Relaxed structures from a DFT study of SiH3N(CH3)2 adsorbed on Si-terminated tetragonal WSi2(112) precovered with 12.9 O per nm²

They can include metastable forms and reference structures, such as a clean host or a free molecule. Learned potentials proposed many of the starting structures, and made any amorphous part.

A slab (C2H9NO16Si61W24), relaxed in rev-vdW-DF2 with the first 48 atoms held:
113
Lattice="12.8777 0 0 -3.2607 9.6582 0 0 0 27.5" pbc="T T F"
Si 3.079 3.092 6
Si 9.518 3.092 6
Si -0.154 6.311 6
Si 6.285 6.311 6
Si 3.051 9.531 6
Si 9.49 9.531 6
Si 5.51 2.3 6.67
Si 11.949 2.3 6.67
Si 2.276 5.519 6.67
Si 8.715 5.519 6.67
Si -0.957 8.739 6.67
Si 5.482 8.739 6.67
W 1.479 1.485 7.322
W 7.918 1.485 7.322
W 4.685 4.705 7.322
W 11.124 4.705 7.322
W 1.451 7.924 7.322
W 7.89 7.924 7.322
Si 3.887 0.671 7.973
Si 10.326 0.671 7.973
Si 0.654 3.89 7.973
Si 7.093 3.89 7.973
Si 3.86 7.109 7.973
Si 10.299 7.109 7.973
Si 3.085 3.098 8.643
Si 9.524 3.098 8.643
Si -0.148 6.317 8.643
Si 6.29 6.317 8.643
Si 3.057 9.537 8.643
Si 9.496 9.537 8.643
W 5.493 2.283 9.294
W 11.932 2.283 9.294
W 2.26 5.503 9.294
W 8.699 5.503 9.294
W -0.973 8.722 9.294
W 5.465 8.722 9.294
Si 1.462 1.468 9.946
Si 7.901 1.468 9.946
Si 4.668 4.688 9.946
Si 11.107 4.688 9.946
Si 1.435 7.907 9.946
Si 7.874 7.907 9.946
Si 3.893 0.676 10.616
Si 10.332 0.676 10.616
Si 0.66 3.896 10.616
Si 7.099 3.896 10.616
Si 3.866 7.115 10.616
Si 10.304 7.115 10.616
W 9.523 3.079 11.185
W -0.159 6.327 11.186
W 6.28 6.325 11.227
W 3.068 9.522 11.188
W 9.494 9.536 11.21
W 3.102 3.121 11.25
Si 5.527 2.304 12.019
Si 2.143 5.479 12.024
Si 8.705 5.562 12.022
Si 11.853 2.217 12.06
Si 5.381 8.658 12.092
Si -0.983 8.831 12.063
Si 8.059 1.482 12.543
Si 4.896 4.654 12.502
Si 11.178 4.753 12.531
Si 8.039 7.948 12.596
Si 1.565 7.959 12.552
Si 1.648 1.595 12.673
W 7.245 3.852 13.145
W 10.413 7.116 13.13
W 10.319 0.55 13.245
W 4.036 0.684 13.186
W 0.517 3.87 13.185
W 3.78 6.966 13.28
O 6.009 0.636 14.458
O 9.166 3.853 14.476
O -0.513 7.082 14.547
Si -0.713 2.253 14.684
O 3.182 5.839 14.744
Si 5.621 8.592 14.685
O 12.344 0.554 14.768
Si 6.954 5.66 14.767
Si 9.696 5.452 14.921
Si -2.797 8.84 14.904
Si 6.667 2.184 14.984
Si 9.503 2.235 14.983
O 5.937 6.939 14.982
Si 0.051 8.669 14.963
Si 2.91 8.694 14.983
Si 3.905 2.32 15.11
Si 2.025 4.639 15.053
Si -0.366 5.445 15.065
O 8.275 5.914 15.744
O 10.94 2.467 15.837
O 2.929 3.435 15.787
O 1.483 8.436 15.849
O 4.368 8.806 15.817
O -1.382 9.176 15.75
O 8.078 1.975 15.865
O 5.33 2.545 15.934
O 11.04 5.284 15.885
O 0.925 5.337 16.126
H 9.163 8.319 16.247
H 8.999 0.117 17.721
H 5.764 7.241 17.809
Si 8.993 8.523 17.826
H 0.012 0.185 18.049
H 10.48 0.992 18.195
H 9.723 7.32 18.296
N 7.372 8.54 18.304
C 9.854 0.117 18.417
H 7.232 6.434 18.431
C 6.595 7.323 18.531
H 9.459 0.218 19.442
H 6.163 7.336 19.546

A slab (C2H9NO16Si61W24), relaxed in rev-vdW-DF2 with the first 48 atoms held:
113
Lattice="12.8777 0 0 -3.2607 9.6582 0 0 0 27.5" pbc="T T F"
Si 3.079 3.092 6
Si 9.518 3.092 6
Si -0.154 6.311 6
Si 6.285 6.311 6
Si 3.051 9.531 6
Si 9.49 9.531 6
Si 5.51 2.3 6.67
Si 11.949 2.3 6.67
Si 2.276 5.519 6.67
Si 8.715 5.519 6.67
Si -0.957 8.739 6.67
Si 5.482 8.739 6.67
W 1.479 1.485 7.322
W 7.918 1.485 7.322
W 4.685 4.705 7.322
W 11.124 4.705 7.322
W 1.451 7.924 7.322
W 7.89 7.924 7.322
Si 3.887 0.671 7.973
Si 10.326 0.671 7.973
Si 0.654 3.89 7.973
Si 7.093 3.89 7.973
Si 3.86 7.109 7.973
Si 10.299 7.109 7.973
Si 3.085 3.098 8.643
Si 9.524 3.098 8.643
Si -0.148 6.317 8.643
Si 6.29 6.317 8.643
Si 3.057 9.537 8.643
Si 9.496 9.537 8.643
W 5.493 2.283 9.294
W 11.932 2.283 9.294
W 2.26 5.503 9.294
W 8.699 5.503 9.294
W -0.973 8.722 9.294
W 5.465 8.722 9.294
Si 1.462 1.468 9.946
Si 7.901 1.468 9.946
Si 4.668 4.688 9.946
Si 11.107 4.688 9.946
Si 1.435 7.907 9.946
Si 7.874 7.907 9.946
Si 3.893 0.676 10.616
Si 10.332 0.676 10.616
Si 0.66 3.896 10.616
Si 7.099 3.896 10.616
Si 3.866 7.115 10.616
Si 10.304 7.115 10.616
W 9.523 3.08 11.185
W -0.158 6.326 11.189
W 6.276 6.327 11.218
W 3.068 9.521 11.184
W 9.497 9.537 11.22
W 3.103 3.119 11.251
Si 5.531 2.305 12.017
Si 2.145 5.478 12.032
Si 8.687 5.566 12.032
Si 11.854 2.216 12.066
Si 5.379 8.665 12.082
Si -0.967 8.816 12.053
Si 8.053 1.488 12.543
Si 4.905 4.652 12.51
Si 11.177 4.749 12.533
Si 8.024 7.949 12.591
Si 1.575 7.953 12.55
Si 1.646 1.592 12.664
W 7.239 3.85 13.148
W 10.407 7.117 13.13
W 10.314 0.554 13.244
W 4.043 0.679 13.18
W 0.518 3.87 13.189
W 3.795 6.964 13.273
O 6.013 0.627 14.447
O 9.157 3.857 14.47
O -0.513 7.085 14.563
Si -0.737 2.254 14.694
Si 5.632 8.596 14.672
Si -2.7 8.953 14.714
O 12.314 0.533 14.843
O 3.194 5.841 14.754
Si 9.67 5.463 14.929
O 5.951 6.957 14.906
Si 6.664 2.175 14.977
Si 9.492 2.242 14.987
Si 2.03 4.645 15.048
Si 6.859 5.553 14.956
Si 0.077 8.662 14.955
Si 2.926 8.688 14.976
Si 3.903 2.312 15.102
Si -0.372 5.442 15.07
O -1.38 9.227 15.692
O 10.923 2.481 15.842
O 2.949 3.446 15.785
O 8.278 5.899 15.772
O 1.5 8.428 15.849
O 4.38 8.807 15.811
O 8.069 1.979 15.871
O 5.324 2.511 15.944
O 11.03 5.285 15.874
O 0.927 5.333 16.126
H 6.01 4.974 16.315
H 7.406 8.267 17.468
H 4.282 6.036 17.589
Si 5.615 5.429 17.809
H 5.662 8.255 17.88
C 6.66 7.961 18.229
H 8.834 6.327 18.351
H 5.69 4.113 18.487
N 6.721 6.525 18.479
C 8 6.08 19.03
H 7.996 4.992 19.185
H 6.883 8.513 19.157
H 8.179 6.57 20.002

A slab (C2H9NO16Si61W24), relaxed in rev-vdW-DF2 with the first 48 atoms held:
113
Lattice="12.8777 0 0 -3.2607 9.6582 0 0 0 27.5" pbc="T T F"
Si 3.079 3.092 6
Si 9.518 3.092 6
Si -0.154 6.311 6
Si 6.285 6.311 6
Si 3.051 9.531 6
Si 9.49 9.531 6
Si 5.51 2.3 6.67
Si 11.949 2.3 6.67
Si 2.276 5.519 6.67
Si 8.715 5.519 6.67
Si -0.957 8.739 6.67
Si 5.482 8.739 6.67
W 1.479 1.485 7.322
W 7.918 1.485 7.322
W 4.685 4.705 7.322
W 11.124 4.705 7.322
W 1.451 7.924 7.322
W 7.89 7.924 7.322
Si 3.887 0.671 7.973
Si 10.326 0.671 7.973
Si 0.654 3.89 7.973
Si 7.093 3.89 7.973
Si 3.86 7.109 7.973
Si 10.299 7.109 7.973
Si 3.085 3.098 8.643
Si 9.524 3.098 8.643
Si -0.148 6.317 8.643
Si 6.29 6.317 8.643
Si 3.057 9.537 8.643
Si 9.496 9.537 8.643
W 5.493 2.283 9.294
W 11.932 2.283 9.294
W 2.26 5.503 9.294
W 8.699 5.503 9.294
W -0.973 8.722 9.294
W 5.465 8.722 9.294
Si 1.462 1.468 9.946
Si 7.901 1.468 9.946
Si 4.668 4.688 9.946
Si 11.107 4.688 9.946
Si 1.435 7.907 9.946
Si 7.874 7.907 9.946
Si 3.893 0.676 10.616
Si 10.332 0.676 10.616
Si 0.66 3.896 10.616
Si 7.099 3.896 10.616
Si 3.866 7.115 10.616
Si 10.304 7.115 10.616
W 9.522 3.079 11.185
W -0.159 6.327 11.186
W 6.28 6.325 11.227
W 3.068 9.522 11.188
W 9.494 9.536 11.21
W 3.102 3.121 11.25
Si 5.527 2.304 12.019
Si 2.143 5.479 12.024
Si 8.705 5.562 12.022
Si 11.853 2.217 12.06
Si 5.381 8.658 12.092
Si -0.983 8.831 12.063
Si 8.059 1.482 12.543
Si 4.895 4.654 12.502
Si 11.178 4.753 12.531
Si 8.038 7.948 12.596
Si 1.565 7.958 12.552
Si 1.647 1.596 12.673
W 7.244 3.852 13.145
W 10.412 7.116 13.13
W 10.319 0.55 13.245
W 4.035 0.684 13.186
W 0.516 3.87 13.185
W 3.781 6.966 13.28
O 6.007 0.636 14.458
O 9.165 3.854 14.476
O -0.515 7.082 14.547
Si -0.715 2.253 14.684
O 3.181 5.84 14.745
Si 5.62 8.592 14.684
O 12.342 0.554 14.768
Si 6.952 5.66 14.765
Si 9.694 5.453 14.921
Si -2.799 8.84 14.903
Si 6.666 2.184 14.983
Si 9.502 2.235 14.983
O 5.933 6.938 14.978
Si 0.048 8.67 14.963
Si 2.908 8.694 14.982
Si 3.904 2.321 15.11
Si 2.023 4.64 15.053
Si -0.368 5.446 15.065
O 8.272 5.915 15.742
O 10.939 2.468 15.837
O 2.927 3.436 15.787
O 1.481 8.436 15.848
O 4.366 8.806 15.816
O -1.385 9.175 15.751
O 8.076 1.975 15.865
O 5.329 2.545 15.934
O 11.037 5.285 15.885
O 0.923 5.337 16.126
H 9.155 8.316 16.244
H 8.966 0.108 17.713
H 5.721 7.232 17.78
Si 8.963 8.502 17.822
H -0.018 0.161 18.065
H 10.452 0.973 18.187
H 9.683 7.293 18.29
N 7.335 8.52 18.281
C 9.823 0.1 18.405
H 7.187 6.413 18.391
C 6.553 7.304 18.5
H 9.433 0.196 19.434
H 6.125 7.31 19.517

A slab (C2H9NO16Si61W24), relaxed in rev-vdW-DF2 with the first 48 atoms held:
113
Lattice="12.8777 0 0 -3.2607 9.6582 0 0 0 27.5" pbc="T T F"
Si 3.079 3.092 6
Si 9.518 3.092 6
Si -0.154 6.311 6
Si 6.285 6.311 6
Si 3.051 9.531 6
Si 9.49 9.531 6
Si 5.51 2.3 6.67
Si 11.949 2.3 6.67
Si 2.276 5.519 6.67
Si 8.715 5.519 6.67
Si -0.957 8.739 6.67
Si 5.482 8.739 6.67
W 1.479 1.485 7.322
W 7.918 1.485 7.322
W 4.685 4.705 7.322
W 11.124 4.705 7.322
W 1.451 7.924 7.322
W 7.89 7.924 7.322
Si 3.887 0.671 7.973
Si 10.326 0.671 7.973
Si 0.654 3.89 7.973
Si 7.093 3.89 7.973
Si 3.86 7.109 7.973
Si 10.299 7.109 7.973
Si 3.085 3.098 8.643
Si 9.524 3.098 8.643
Si -0.148 6.317 8.643
Si 6.29 6.317 8.643
Si 3.057 9.537 8.643
Si 9.496 9.537 8.643
W 5.493 2.283 9.294
W 11.932 2.283 9.294
W 2.26 5.503 9.294
W 8.699 5.503 9.294
W -0.973 8.722 9.294
W 5.465 8.722 9.294
Si 1.462 1.468 9.946
Si 7.901 1.468 9.946
Si 4.668 4.688 9.946
Si 11.107 4.688 9.946
Si 1.435 7.907 9.946
Si 7.874 7.907 9.946
Si 3.893 0.676 10.616
Si 10.332 0.676 10.616
Si 0.66 3.896 10.616
Si 7.099 3.896 10.616
Si 3.866 7.115 10.616
Si 10.304 7.115 10.616
W 3.065 3.103 11.244
W 9.514 3.106 11.183
W -0.129 6.296 11.208
W 6.281 6.326 11.24
W 3.049 9.524 11.202
W 9.503 9.52 11.241
Si 5.36 8.71 11.913
Si 11.853 2.212 11.971
Si -0.971 8.737 12.046
Si 5.467 2.317 12.055
Si 2.214 5.437 12.075
Si 8.69 5.559 12.052
Si 1.618 1.464 12.505
Si 7.987 1.534 12.525
Si 11.227 4.731 12.548
Si 4.786 4.736 12.551
Si 1.607 7.936 12.553
Si 8.063 7.983 12.648
W 10.223 0.666 13.138
W 3.993 0.619 13.193
W 7.177 3.873 13.156
W 10.421 7.082 13.198
W 0.561 3.788 13.255
W 3.869 7.059 13.323
Si 5.892 8.445 14.21
O 9.108 3.811 14.528
O -0.54 6.96 14.489
O 5.966 0.575 14.642
O -0.045 2.632 14.73
Si 6.981 5.632 14.811
Si 6.507 2.202 14.944
Si 0.055 8.536 14.916
Si 11.706 1.416 15.023
Si 9.326 2.178 15.01
Si 3.764 2.325 14.977
Si 2.042 4.896 15.045
Si 9.685 5.388 14.957
O 3.191 6.047 14.959
O 5.982 6.947 15.03
Si -0.403 5.371 15.084
Si -2.65 8.706 15.106
Si 2.934 8.647 15.196
O 2.729 3.46 15.524
O 12.54 0.183 15.786
O 5.146 2.634 15.848
O 8.288 5.88 15.8
O 1.426 8.244 15.807
O 7.879 1.948 15.864
O 11.039 5.117 15.896
O -1.228 8.913 15.932
O 10.584 2.069 16.106
O 0.876 5.346 16.162
H 8.692 0.037 16.793
H 5.558 7.919 17.065
N 3.565 8.698 17.111
H 3.693 6.005 17.425
C 5.04 8.84 17.354
H 6.589 1.126 17.529
H 5.062 0.172 17.574
C 6.129 0.178 17.822
Si 3.047 7.177 18.054
H 1.579 7.132 18.175
H 5.212 9.027 18.424
H 6.256 0.05 18.908
H 3.672 7.446 19.381

A slab (C2H9NO16Si61W24), relaxed in rev-vdW-DF2 with the first 48 atoms held:
113
Lattice="12.8777 0 0 -3.2607 9.6582 0 0 0 27.5" pbc="T T F"
Si 3.079 3.092 6
Si 9.518 3.092 6
Si -0.154 6.311 6
Si 6.285 6.311 6
Si 3.051 9.531 6
Si 9.49 9.531 6
Si 5.51 2.3 6.67
Si 11.949 2.3 6.67
Si 2.276 5.519 6.67
Si 8.715 5.519 6.67
Si -0.957 8.739 6.67
Si 5.482 8.739 6.67
W 1.479 1.485 7.322
W 7.918 1.485 7.322
W 4.685 4.705 7.322
W 11.124 4.705 7.322
W 1.451 7.924 7.322
W 7.89 7.924 7.322
Si 3.887 0.671 7.973
Si 10.326 0.671 7.973
Si 0.654 3.89 7.973
Si 7.093 3.89 7.973
Si 3.86 7.109 7.973
Si 10.299 7.109 7.973
Si 3.085 3.098 8.643
Si 9.524 3.098 8.643
Si -0.148 6.317 8.643
Si 6.29 6.317 8.643
Si 3.057 9.537 8.643
Si 9.496 9.537 8.643
W 5.493 2.283 9.294
W 11.932 2.283 9.294
W 2.26 5.503 9.294
W 8.699 5.503 9.294
W -0.973 8.722 9.294
W 5.465 8.722 9.294
Si 1.462 1.468 9.946
Si 7.901 1.468 9.946
Si 4.668 4.688 9.946
Si 11.107 4.688 9.946
Si 1.435 7.907 9.946
Si 7.874 7.907 9.946
Si 3.893 0.676 10.616
Si 10.332 0.676 10.616
Si 0.66 3.896 10.616
Si 7.099 3.896 10.616
Si 3.866 7.115 10.616
Si 10.304 7.115 10.616
W 3.097 3.112 11.249
W 9.518 3.085 11.182
W -0.155 6.322 11.188
W 6.28 6.324 11.225
W 3.067 9.523 11.182
W 9.495 9.533 11.224
Si 5.523 2.317 12.008
Si 8.707 5.562 12.009
Si -0.957 8.816 12.035
Si 11.853 2.212 12.108
Si 2.128 5.457 12.066
Si 5.389 8.663 12.086
Si 8.047 1.487 12.528
Si 4.876 4.668 12.512
Si 11.195 4.734 12.541
Si 1.58 7.952 12.542
Si 8.028 7.948 12.593
Si 1.635 1.583 12.662
W 7.233 3.862 13.133
W 10.421 7.115 13.115
W 10.281 0.546 13.226
W 4.046 0.684 13.169
W 0.512 3.847 13.242
W 3.805 6.985 13.26
O 6.005 0.637 14.443
O 9.141 3.89 14.461
O -0.512 7.084 14.551
Si 6.917 5.679 14.738
Si 5.616 8.618 14.707
Si -2.696 8.969 14.655
O 3.158 5.943 14.783
O 12.343 0.556 14.857
Si 9.469 2.258 14.916
Si 9.669 5.487 14.906
O 5.86 6.936 14.921
Si 0.085 8.664 14.93
Si 6.664 2.185 14.966
Si 3.936 2.376 15.038
Si 2.035 4.728 15.031
Si 2.926 8.699 14.978
Si -0.382 5.45 15.06
Si -0.472 2.253 15.263
O 3.003 3.535 15.701
O 8.243 5.977 15.694
O -1.38 9.217 15.664
O 8.07 1.991 15.837
O 10.84 2.462 15.844
O 1.493 8.433 15.841
O 4.365 8.834 15.832
O 5.333 2.55 15.918
O 11.014 5.299 15.875
O 0.908 5.345 16.143
H 2.014 1.401 17.094
H 11.353 0.418 17.275
N -0.028 1.958 17.277
H -3.084 9.484 17.338
H 1.745 3.099 17.612
C 12.354 0.595 17.683
C 1.4 2.066 17.712
H -0.731 4.509 17.947
Si -1.007 3.12 18.349
H 10.445 2.727 18.385
H 12.315 0.542 18.784
H 1.487 1.751 18.762
H -0.401 2.842 19.685

A slab (C2H9NO16Si61W24), relaxed in rev-vdW-DF2 with the first 48 atoms held:
113
Lattice="12.8777 0 0 -3.2607 9.6582 0 0 0 27.5" pbc="T T F"
Si 3.079 3.092 6
Si 9.518 3.092 6
Si -0.154 6.311 6
Si 6.285 6.311 6
Si 3.051 9.531 6
Si 9.49 9.531 6
Si 5.51 2.3 6.67
Si 11.949 2.3 6.67
Si 2.276 5.519 6.67
Si 8.715 5.519 6.67
Si -0.957 8.739 6.67
Si 5.482 8.739 6.67
W 1.479 1.485 7.322
W 7.918 1.485 7.322
W 4.685 4.705 7.322
W 11.124 4.705 7.322
W 1.451 7.924 7.322
W 7.89 7.924 7.322
Si 3.887 0.671 7.973
Si 10.326 0.671 7.973
Si 0.654 3.89 7.973
Si 7.093 3.89 7.973
Si 3.86 7.109 7.973
Si 10.299 7.109 7.973
Si 3.085 3.098 8.643
Si 9.524 3.098 8.643
Si -0.148 6.317 8.643
Si 6.29 6.317 8.643
Si 3.057 9.537 8.643
Si 9.496 9.537 8.643
W 5.493 2.283 9.294
W 11.932 2.283 9.294
W 2.26 5.503 9.294
W 8.699 5.503 9.294
W -0.973 8.722 9.294
W 5.465 8.722 9.294
Si 1.462 1.468 9.946
Si 7.901 1.468 9.946
Si 4.668 4.688 9.946
Si 11.107 4.688 9.946
Si 1.435 7.907 9.946
Si 7.874 7.907 9.946
Si 3.893 0.676 10.616
Si 10.332 0.676 10.616
Si 0.66 3.896 10.616
Si 7.099 3.896 10.616
Si 3.866 7.115 10.616
Si 10.304 7.115 10.616
W 3.101 3.122 11.249
W 9.522 3.081 11.184
W -0.161 6.331 11.19
W 6.281 6.324 11.225
W 3.07 9.52 11.185
W 9.494 9.536 11.21
Si 5.529 2.306 12.009
Si 2.142 5.478 12.021
Si 8.707 5.566 12.029
Si 11.853 2.22 12.054
Si 5.386 8.657 12.076
Si -0.996 8.831 12.077
Si 8.06 1.478 12.537
Si 4.896 4.652 12.499
Si 11.175 4.772 12.535
Si 1.571 7.954 12.546
Si 8.036 7.949 12.599
Si 1.652 1.594 12.681
W 7.245 3.844 13.137
W 10.323 0.549 13.234
W 4.049 0.682 13.172
W 0.516 3.87 13.181
W 10.394 7.127 13.174
W 3.789 6.962 13.277
O 6.019 0.629 14.446
O 9.165 3.839 14.464
O -0.522 7.078 14.573
O 12.337 0.531 14.743
Si -0.726 2.231 14.663
Si 6.941 5.645 14.745
O 3.177 5.833 14.74
Si 5.61 8.588 14.653
Si 9.691 5.432 14.912
Si 0.091 8.659 14.928
Si 6.67 2.177 14.976
Si 9.498 2.223 14.973
Si 2.025 4.631 15.047
O 5.931 6.931 14.958
Si 2.935 8.691 14.98
Si 3.911 2.317 15.092
Si -0.367 5.429 15.058
Si -2.83 8.818 15.116
O 8.26 5.887 15.731
O -1.295 9.218 15.729
O 10.933 2.446 15.835
O 2.93 3.424 15.781
O 1.506 8.428 15.839
O 4.389 8.814 15.813
O 8.078 1.969 15.859
O 5.332 2.537 15.925
O 11.038 5.252 15.879
O 0.92 5.317 16.129
H 10.83 0.13 16.765
H 7.515 7.981 16.763
H 0.664 1.783 16.862
N 9.449 8.808 17.016
C 7.966 8.872 17.217
H 9.387 6.738 17.524
H -1.849 7.46 17.55
Si 0.634 0.638 17.806
C 9.972 7.625 17.786
H 1.967 0.264 18.327
H 7.736 8.874 18.292
H -0.295 0.922 18.935
H 9.86 7.815 18.866

A slab (O16Si60W24), relaxed in rev-vdW-DF2 with the first 48 atoms held:
100
Lattice="12.8777 0 0 -3.2607 9.6582 0 0 0 27.5" pbc="T T F"
Si 3.079 3.092 6
Si 9.518 3.092 6
Si -0.154 6.311 6
Si 6.285 6.311 6
Si 3.051 9.531 6
Si 9.49 9.531 6
Si 5.51 2.3 6.67
Si 11.949 2.3 6.67
Si 2.276 5.519 6.67
Si 8.715 5.519 6.67
Si -0.957 8.739 6.67
Si 5.482 8.739 6.67
W 1.479 1.485 7.322
W 7.918 1.485 7.322
W 4.685 4.705 7.322
W 11.124 4.705 7.322
W 1.451 7.924 7.322
W 7.89 7.924 7.322
Si 3.887 0.671 7.973
Si 10.326 0.671 7.973
Si 0.654 3.89 7.973
Si 7.093 3.89 7.973
Si 3.86 7.109 7.973
Si 10.299 7.109 7.973
Si 3.085 3.098 8.643
Si 9.524 3.098 8.643
Si -0.148 6.317 8.643
Si 6.29 6.317 8.643
Si 3.057 9.537 8.643
Si 9.496 9.537 8.643
W 5.493 2.283 9.294
W 11.932 2.283 9.294
W 2.26 5.503 9.294
W 8.699 5.503 9.294
W -0.973 8.722 9.294
W 5.465 8.722 9.294
Si 1.462 1.468 9.946
Si 7.901 1.468 9.946
Si 4.668 4.688 9.946
Si 11.107 4.688 9.946
Si 1.435 7.907 9.946
Si 7.874 7.907 9.946
Si 3.893 0.676 10.616
Si 10.332 0.676 10.616
Si 0.66 3.896 10.616
Si 7.099 3.896 10.616
Si 3.866 7.115 10.616
Si 10.304 7.115 10.616
W 9.522 3.08 11.187
W -0.159 6.325 11.189
W 6.278 6.325 11.225
W 3.068 9.523 11.185
W 9.496 9.536 11.219
W 3.1 3.12 11.251
Si 5.528 2.304 12.017
Si 2.143 5.479 12.035
Si 8.701 5.561 12.021
Si 11.85 2.213 12.069
Si 5.379 8.66 12.095
Si -0.966 8.818 12.052
Si 8.056 1.484 12.545
Si 4.894 4.651 12.5
Si 11.177 4.749 12.535
Si 8.025 7.949 12.585
Si 1.574 7.955 12.552
Si 1.644 1.591 12.662
W 7.239 3.853 13.142
W 10.41 7.118 13.127
W 10.311 0.551 13.249
W 4.041 0.68 13.179
W 0.513 3.869 13.187
W 3.79 6.963 13.281
O 6.003 0.634 14.453
O 9.147 3.867 14.48
O -0.522 7.088 14.558
Si -0.729 2.258 14.702
O 3.18 5.838 14.745
Si 5.619 8.604 14.707
Si -2.709 8.952 14.719
O 12.308 0.536 14.833
Si 6.928 5.663 14.765
Si 9.679 5.467 14.929
O 5.885 6.932 14.935
Si 6.657 2.184 14.984
Si 9.489 2.248 14.992
Si 0.069 8.666 14.957
Si 2.917 8.697 14.991
Si 3.894 2.316 15.108
Si 2.02 4.647 15.058
Si -0.377 5.448 15.073
O 8.255 5.96 15.708
O -1.387 9.233 15.685
O 10.924 2.49 15.835
O 2.911 3.428 15.775
O 1.488 8.431 15.849
O 4.367 8.824 15.822
O 8.064 1.979 15.86
O 5.318 2.549 15.923
O 11.027 5.286 15.878
O 0.918 5.342 16.125
